First-principles data

Q: What does TPSS give for ScNbO4 (scandium niobate) in P-4m2, No. 115 (on the lattice of YNbO4)?
A: The directionally averaged hole effective mass (harmonic mean) is 1.555 mₑ.

Task: estimate the vdW-DF-C09 result for SiF4 (silicon tetrafluoride) in C2/c, No. 15 (+2% biaxial strain in the (001) plane) (remark: doubtful).
Answer: directionally averaged hole effective mass (harmonic mean) 5.849 mₑ

Task: estimate the hybrid DFT (HSE06) result for Li2O (lithium oxide) in Pnma, No. 62 (remark: doubtful).
Answer: directionally averaged hole effective mass (harmonic mean) 1.440 mₑ

Q: What does HSE06+D3 give for SO2Cl2 (sulfuryl chloride) in Fdd2, No. 43 (at 2 GPa) (remark: doubtful)?
A: The directionally averaged hole effective mass (harmonic mean) is 5.322 mₑ.

Q: What does DFT (r2SCAN) give for indium gallium aluminum nitride (InGa3Al2N6) in R3, No. 146?
A: The directionally averaged hole effective mass (harmonic mean) is 0.588 mₑ.

Q: What does r²SCAN+rVV10 give for tin platinum sulfide (SnPt3S8) in C2/m, No. 12 (-1.2% biaxial strain in the (100) plane) (remark: doubtful)?
A: The directionally averaged hole effective mass (harmonic mean) is 0.913 mₑ.

Task: estimate the DFT (r2SCAN) result for Mg2As2O7 (magnesium pyroarsenate) in P-1, No. 2.
Answer: directionally averaged hole effective mass (harmonic mean) 3.987 mₑ

Q: What does r²SCAN+D4 give for C13H6S12 in P-1, No. 2?
A: The directionally averaged hole effective mass (harmonic mean) is 1.276 mₑ.

Task: estimate the DFT-PBEsol result for yttrium scandium oxide (Y3ScO6) in R-3, No. 148 (+2.25% biaxial strain in the (10-10) plane) (remark: doubtful).
Answer: directionally averaged hole effective mass (harmonic mean) 1.567 mₑ

Task: estimate the DFT (r2SCAN) result for Cs2TiBr4I2 in Immm, No. 71.
Answer: directionally averaged hole effective mass (harmonic mean) 1.071 mₑ

Task: estimate the DFT (r2SCAN) result for RbBrF2 in R-3m, No. 166.
Answer: directionally averaged hole effective mass (harmonic mean) 2.845 mₑ, C11 23.90 GPa, C12 13.88 GPa, C13 14.32 GPa and C33 20.12 GPa

Q: What does r²SCAN+rVV10 give for CdHg2S2Se in C2, No. 5?
A: The directionally averaged hole effective mass (harmonic mean) is 0.759 mₑ.